Computed values

Formula  Space group  Method  Remark  mh* (harmonic average over directions) [m_e]
Sc2CF2  P-3m1  optB88-vdW  doubtful  1.100